AlSb (F-43m), C on Al's site, charge -1 by GGA-PBEsol (remark: its small supercell probably lowers the symmetry; from a small supercell, whose images affect the defect strongly) -> on-site force constant of C (in any direction) 8.2 eV/Å²
single Sn impurity in porous organosilicate glass (SiCOH) with methyl groups numbering two-thirds of the Si atoms, q = +2, midgap Fermi level, mean over the most stable site in each supercell by HSE06 on r²SCAN geometries (remark: not checked against measurements; the glass is a bond-switching model) -> solution energy (against a free Sn atom) 0.37 eV
reaction Si(SiH3)F2-SiH3 + OH⁻ (Si-Si cleavage, aqueous, Si cluster model), 4 additional explicit water molecules, 1 M etchant, associative mechanism by r²SCAN-D4/SMD//B3LYP-D4 (remark: this method missed its lab check) -> Gibbs energy of the reactant complex relative to the separated reactants (25 °C) 21.3 kJ/mol, Gibbs energy of the first transition state relative to the separated reactants (Si-O forms and 2 H transfers, 25 °C) 19.5 kJ/mol, Gibbs energy of the intermediate relative to the separated reactants (adduct, 25 °C) -51.3 kJ/mol, Gibbs energy of the second transition state relative to the separated reactants (Si-Si breaks and H transfer, 25 °C) -6.4 kJ/mol, Gibbs energy of the product complex relative to the separated reactants (25 °C) -160.3 kJ/mol
exchange reaction ZrCl4(g) + SiF4(g) → ZrCl3F(g) + SiClF3(g) by transition-state theory with Eckart tunneling on CCSD(T)//ωB97X-D3(BJ) (remark: not checked against measurements; part of the path wasn't followed, so the barrier may be higher; its basis overbinds saddles with such heavy atoms, so the barrier is probably too low) -> log10 of the rate constant in cm³ molecule⁻¹ s⁻¹ (100 °C, high-pressure limit) -25.1, log10 of the rate constant in cm³ molecule⁻¹ s⁻¹ (200 °C, high-pressure limit) -22.7, log10 of the rate constant in cm³ molecule⁻¹ s⁻¹ (300 °C, high-pressure limit) -21.1, log10 of the rate constant in cm³ molecule⁻¹ s⁻¹ (400 °C, high-pressure limit) -20.0
Ru(EtCp)2 adsorbed on Ru(10-15) precovered with 11.8 H per nm², simulation cell of 1.69 nm² in the surface plane by rev-vdW-DF2 (remark: this method missed its lab check on clean surfaces; an adsorbate's ring lies on the surface, and has nearly left its metal; an adsorbed state may be short-lived) -> adsorption energy (negative if bound) -1.82 eV, change in adsorption energy from the clean surface (positive if weaker) 1.25 eV
Hf(CH3O) adsorbate on the Hf/N-terminated HfN(100) facet by rev-vdW-DF2 -> shortest bond from adsorbate Hf to surface N 2.07 Å, shortest bond from adsorbate Hf to surface Hf 3.07 Å, shortest bond from adsorbate O to surface Hf 2.24 Å, C-H bond length within the adsorbate 1.10 Å, Hf-O bond length within the adsorbate 2.06 Å, C-O bond length within the adsorbate 1.43 Å
wurtzite aluminum nitride, Zn_Al-S_N, charge +1, spin 1/2, about Cs symmetry, nucleus: N with 3 Al at 1.91 Å and 1 Zn at 2.14 Å, with the most spin by DD-PBE0 on HSE06 geometries -> isotropic ¹⁴N hyperfine coupling a 15.9 MHz, axial ¹⁴N hyperfine coupling b (A∥ = a + 2b) 28.5 MHz, quadrupole coupling eQVzz/h of ¹⁴N 5.24 MHz, net spin on the atom (in its Voronoi cell) 0.590 electrons
water-induced Y–O bond scission in aqueous Y(OH)F(H2O)-OY(OH)2(H2O) (a molecular model of Y2O3), pure-water hydrolysis, 3 explicit water molecules added by r²SCAN-D4/SMD//B3LYP-D4 (remark: this method missed its lab check; the metal has fewer neighbors than in many solids, so may react far more easily than its film; the metal may hold too few waters; ωB97M-V's barriers on metals are below measured ones; forms with a further bridge, which can be much lower, were left out) -> Gibbs energy barrier at 25 °C (largest rise from the reactants or any minimum reached first) 28.7 kJ/mol, log10 of the Eyring rate per bond in s⁻¹ (25 °C, in pure water) 7.8
a CuInP2S6-type monolayer of AgScP2Se6, in a form with no polar shift, on its own relaxed lattice by GGA-PBEsol (remark: not checked against measurements; it has no polar well) -> energy relative to the polar form 0.0 meV per 10-atom cell
Co atom dissolved interstitially in amorphous ZnSnO3, Fermi level in the centre of the gap by r²SCAN (remark: not checked against measurements; a learned potential made the glass; charge or spin leaves the guest in some cells) -> most stable charge state 2 e
cubic indium phosphide (F-43m, cubic), Ge_P, charge 0, spin 1/2, about C1 symmetry, nucleus: In with 3 P at 2.56 to 2.57 Å and 1 Ge at 2.57 Å, 2.57 Å from the atom with the most spin by r²SCAN on HSE06 geometries (remark: sensitive to the k-mesh) -> net spin on the atom (in its Voronoi cell) -0.002 electrons
La2Si2O7 in non-crystalline form, reaction Si-O + HCl → Si-Cl + H-O of one molecule with one Si-O bond, one representative site, d(Si–O) = 1.66 Å, ∠Si–O–Si = 118°, attacked Si bound to 4 O, leaving O to 2 Si by r²SCAN+rVV10 (remark: a learned potential made the glass; other bonds change too; the molecule splits at another bond first) -> zero-point correction to the reaction energy (from the free gas and the empty glass) 0.16 eV
W (Im-3m), ordered alloy with Al on 1 of 16 W sites, neutral W15Al cell of symmetry Pm-3m, in tension along [100], other stresses relaxed by r²SCAN -> true tensile stress (at 1% tensile strain) 3.93 GPa, true tensile stress (at 2.5% tensile strain) 9.25 GPa, true tensile stress (at 5% tensile strain) 16.9 GPa, true tensile stress (at 7.5% tensile strain) 22.4 GPa, true tensile stress (at 10% tensile strain) 25.5 GPa, true tensile stress (at 12.5% tensile strain) 27.3 GPa
reaction Al(N(CH3)2)3I* → Al(N(CH3)2)2I* + N(CH3)2* on Al/Cu-terminated θ-CuAl2(101) by harmonic transition-state theory on RPBE//rev-vdW-DF2 -> log10 of the forward rate constant in s⁻¹ (200 °C) 11.5, log10 of the forward rate constant in s⁻¹ (300 °C) 11.7, log10 of the forward rate constant in s⁻¹ (400 °C) 11.9, log10 of the backward rate constant in s⁻¹ (300 °C, per site at unit coverages) 4.1
protonolysis reaction SiHF(CH3)2(g) + HF(g) → SiHF2CH3(g) + CH4(g) by transition-state theory with Eckart tunneling on ωB97M-V//ωB97X-D3(BJ) (remark: this method missed its lab check on rates) -> log10 of the rate constant in cm³ molecule⁻¹ s⁻¹ (100 °C, high-pressure limit) -30.4, log10 of the rate constant in cm³ molecule⁻¹ s⁻¹ (200 °C, high-pressure limit) -26.8, log10 of the rate constant in cm³ molecule⁻¹ s⁻¹ (300 °C, high-pressure limit) -24.5, log10 of the rate constant in cm³ molecule⁻¹ s⁻¹ (400 °C, high-pressure limit) -22.8
CF3C(O)CHC(CF2)OH on η2-CuAl(001), Al/Cu termination, axes chosen so that b < c < a by RPBE//rev-vdW-DF2 (remark: the same calculation in rev-vdW-DF2 missed its lab check; some starts fell apart, so it may be short-lived) -> formation energy (against H2O(g), CH4(g), HF(g) and H2(g)) 10.30 eV
Rh at the Σ17 (530)[001] symmetric tilt grain boundary in bcc Mo, substituting for Mo 1.9 Å from the boundary plane, one solute atom per 0.87 nm² by r²SCAN (remark: this method missed its lab check) -> segregation energy from a substitutional site in bulk Mo (negative if bound) -0.75 eV
amorphous In-Ga-Zn oxide (In:Ga:Zn = 1:1:4), Zn atom (with a share of the trapped electrons; neighbours O at 1.86 and 2.01 Å; H at 2.00 Å; nearest metal In at 2.57 Å; 2.0 Å from the defect) at an O vacancy holding one H (charge -1; as H on metal; the missing O was bonded to 1 In and 3 Zn; nearest metals Zn at 1.7 Å, Zn at 1.9 Å, Zn at 2.0 Å, In at 2.4 Å and Zn at 3.6 Å) by LAK on r²SCAN geometries (remark: such values missed their lab check; a learned potential made the glass; it may ionize in a larger cell; metals trap two of the electrons, and in HSE06 such forms are almost never as stable as charge +1; includes a lasting rearrangement of the glass) -> quadrupole coupling C_Q of ⁶⁷Zn -29.0 MHz, field-gradient asymmetry η 0.78
rhodium (111) surface, bare before adsorption, with 1.3 × 10¹⁴ N atoms/cm² adsorbed, lateral cell area of 0.75 nm² by RPBE//r²SCAN+rVV10 (remark: its electronic state is in doubt; r2SCAN+rVV10 missed its lab check on level shifts; r2SCAN+rVV10's magnetism here may be an artefact) -> work function 5.09 eV, change in work function from the unmodified surface 0.11 eV
bixbyite In2O3 (Ia-3), N on O's site next to Si on In's site, charge +4, C1 symmetry, local vibrational mode: the 3rd highest of 6 found about its light atoms by r²SCAN (remark: its lab check passed, but had no case like this; the defect has a further local mode, which wasn't calculated) -> isotope shift of the harmonic wavenumber (³⁰Si in place of ²⁸Si at the defect's Si) -9.8 cm-1, isotope shift of the harmonic wavenumber (¹⁸O in place of ¹⁶O at an O 1.64 Å from the defect's Si) -15.2 cm-1
ordered Hf0.5Zr0.5O2 (Pc, monoclinic), H_i-W_Hf, polar orthorhombic phase, Hf and Zr in alternate (001) planes, charge -2, C1 symmetry, local vibrational mode: the highest of 3, mainly a stretch of W-H by RPBE at r²SCAN's lattice -> harmonic wavenumber 1961 cm-1
zinc-blende gallium phosphide (F-43m, cubic), Pd_Ga, net spin moment: 2 μB for charge +1, 3 μB for charge 0 by r²SCAN (remark: the spin is unsure; such values missed their lab check) -> relaxation energy (charge +1, from the geometry of charge 0) 0.07 eV, Huang Rhys factor (charge +1, from the geometry of charge 0) 3.3, effective phonon energy (charge +1, along the +1/0 configuration coordinate) 16 meV, relaxation energy (charge 0, from the geometry of charge +1) 0.08 eV, Huang Rhys factor (charge 0, from the geometry of charge +1) 3.6, effective phonon energy (charge 0, along the +1/0 configuration coordinate) 18 meV
the second transition state in the aqueous oxidation of the Si-Si bond of SiF3-Si(SiH3)2GeH3 (a cluster model of SiGe) by H2O2, 3 further explicit waters, etchant at 1 mol/L, multistep oxidation; at this point: Si-O forms, Si-Si breaks, O-O breaks and H transfer by B3LYP-D4/C-PCM -> Si-Si distance (bond to the leaving group) 2.457 Å, magnitude of the imaginary frequency 414 cm-1
an extra Ir atom in amorphous Hf2Si2O5N2, charge 0, mean over cells' lowest sites by DD-PBE0 on r²SCAN geometries (remark: not checked against measurements; a learned potential made the glass) -> solution energy (against a free Ir atom) -3.71 eV
amorphous Ga-Zn oxide (Ga:Zn = 5:1), O atom (neighbours Ga at 1.82 Å (which has 4 O), Ga at 1.91 Å (5 O), Ga at 2.01 Å (6 O)), defect-free, quenched sample 7 by r²SCAN (remark: not checked against measurements; a learned potential made the glass) -> initial-state O 1s binding-energy shift (relative to its element's mean in the defect-free film) -0.52 eV
bilayer of α-In2Se3-type Al2Te3 (fourfold side up) on α-In2Se3-type Al2Te3 (fourfold side down) in AbBcA CaBbC stacking, stacking listed bottom to top, anions in uppercase by r²SCAN+rVV10 (remark: not checked against measurements) -> valence band maximum relative to the vacuum above (at 0.30 of the way from Γ to M) -4.395 eV, share of the valence band maximum on layer 1 from the bottom 50 %, share of the valence band maximum on layer 2 from the bottom 50 %, conduction band minimum relative to the vacuum above (at M) -3.394 eV, share of the conduction band minimum on layer 1 from the bottom 50 %, share of the conduction band minimum on layer 2 from the bottom 50 %
TS1 for Ge-O cleavage of GeH(SiH3)2-OH (SiGe cluster model) by HF + H3O⁺ in aqueous solution, 3 further explicit waters, etchant at 1 mol/L, its parts already together, associative path; at this point: Ge-F forms and H transfer by B3LYP-D4/C-PCM -> Ge-O distance (bond to the leaving group) 2.044 Å, magnitude of the imaginary frequency 105 cm-1, Ge-F distance (forming bond) 2.293 Å, angle between the forming bond and the bond to the leaving group 177 degrees
interstitial Ga atom in the vicinity of the a-HfO2/a-In3GaZn2O8 interface, 0.0 Å into the amorphous In3GaZn2O8 from interface 2, bonded to 4 O at charge +3, bonded to 1 Ga + 3 O at charge +1 by HSE06 (remark: one site in one model; one charge is only metastable; includes a wider rearrangement of the stack; not converged with the cell's size; this method missed its lab check) -> transition level above valence band of amorphous In3GaZn2O8 (+3/+2) 4.08 eV, transition level below conduction band of amorphous In3GaZn2O8 (+3/+2) -1.82 eV, transition level above valence band of amorphous HfO2 (+3/+2) 4.04 eV, transition level below conduction band of amorphous HfO2 (+3/+2) 1.51 eV
Ti_i in Si-rich a-SiN:H with 13 at.% H, charge q = +1, average of all cells by HSE06 on r²SCAN geometries (remark: not checked against measurements; the glass is a bond-switching model) -> barrier to migrate 10 Å from its lowest site 3.04 eV
gas-phase ligand exchange Co(EtCp)2 + AlH3 → CoH(EtCp) + AlH2(EtCp) by ωB97X-D3(BJ) -> reaction entropy at 298 K and 1 bar 72.7 J/(mol K), zero-point contribution to the reaction enthalpy 1.3 kJ/mol
gaseous Si(NMe2)3(NEtMe), name: tris(dimethylamino)(ethylmethylamino)silane by binary-encounter-Bethe (BEB) theory on G0W0 levels//ωB97X-D3(BJ) (remark: not checked against measurements) -> total electron-impact ionization cross section at 8 eV 0.00715 Å², total electron-impact ionization cross section at 10 eV 1.14 Å², total electron-impact ionization cross section at 12 eV 2.49 Å², total electron-impact ionization cross section at 15 eV 6.28 Å², total electron-impact ionization cross section at 20 eV 15.3 Å², total electron-impact ionization cross section at 30 eV 28.5 Å²
A-lanthanum oxide, Y_La-Ge_La, charge 0, spin 1/2, about Cs symmetry, nucleus: La with 7 O at 2.34 to 2.70 Å, 3.45 Å from the atom with the most spin, mean of 2 alike by r²SCAN on HSE06 geometries (remark: this charge is never the stable one) -> net spin on the atom (in its Voronoi cell) 0.006 electrons